Simulation summary

HSE06 hybrid DFT predicts that a neutral Sn-on-S antisite (site 5 of 9) in Sn8Ge2S9Se in P1 (40-atom cell) has a theoretical gap between filled and empty levels of 0.000 eV.

HSE06 hybrid DFT predicts that As substituting for Te in K2Na2SeTe in P4mm (1 in 8) has a theoretical gap between filled and empty levels of 1.096 eV, a net spin moment of the cell of 1 μB and a largest spin moment on one atom of 0.335 μB.

r2SCAN-L predicts that P substituting for O (3-fold site) in M-type LuTaO4 in C2/c (1 in 16) has a theoretical gap between filled and empty levels of 0.686 eV.

MS1 predicts that the V_In^{0} defect (next to 1 P and 3 Sb) in monoclinic In2Al2PSb3 in Pm (32 atoms per supercell) has a theoretical gap between filled and empty levels of 0.000 eV.

HSE06 hybrid DFT predicts that the S_C defect in cubic Ta3Al2C in P4_132 (1/4 substitution) has a theoretical gap between filled and empty levels of 0.000 eV.

DFT-LDA predicts that the V_P^{0} defect (site 1 of 6) in monoclinic GaB2P3 in Cm (24 atoms per supercell) (remark: doubtful: the moment doesn't fit the electron count, so bands are partly filled on this k-mesh) has a theoretical gap between filled and empty levels of 0.000 eV.

r2SCAN+D3(BJ) gives the As_Pd defect in pyrite-type palladium dinitride in Pa-3 (As doping level: 25%) (remark: doubtful: a missing or small moment may come from starting with too little spin, or none) a theoretical gap between filled and empty levels of 0.000 eV.

DFT-LDA predicts that the v_Cl^{0} defect in trigonal vanadium trichloride (VCl3) in P-31m (24 atoms per supercell) has a theoretical gap between filled and empty levels of 0.000 eV.

LDA (VWN) gives a neutral Zn-on-Ru antisite in TiRuZn in I4mm (27-atom cell) a theoretical gap between filled and empty levels of 0.000 eV.

HSE06 hybrid DFT predicts that Hg substituting for Al (site 2 of 3) in Al3B5P5As3 in P3m1 (1 in 9) has a theoretical gap between filled and empty levels of 0.000 eV.

PBEsol+SOC gives the S_O defect (site 3 of 4) in triclinic K6CuSi2O8 in P-1 (S doping level: 12.5%) a theoretical gap between filled and empty levels of 0.439 eV.

DFT (PBEsol) predicts that the Br_S defect (site 1 of 3) in orthorhombic silver tetrathioarsenate (Ag3AsS4) in Pmn2_1 (1/16 substitution) has a theoretical gap between filled and empty levels of 0.000 eV.

HSE06 hybrid DFT gives a neutral As vacancy (site 2 of 2) in Hg2AsCl2 in C2/m (40-atom cell) a theoretical gap between filled and empty levels of 0.145 eV and a largest spin moment on one atom of 0.112 μB.

DFT (PBEsol) predicts that the Al_As^{0} defect (site 4 of 4) in trigonal GaAl3As4 in P3m1 (32 atoms per supercell) has a theoretical gap between filled and empty levels of 0.000 eV.

HSE06+D3(BJ) predicts that the V_Hf^{0} defect (site 1 of 2) in trigonal Hf3Ti2Se10 in P-3m1 (45 atoms per supercell) has a theoretical gap between filled and empty levels of 0.000 eV.

DFT-LDA predicts that rhombohedral ScAl2CNO in R-3m has a theoretical gap between filled and empty levels of 0.115 eV.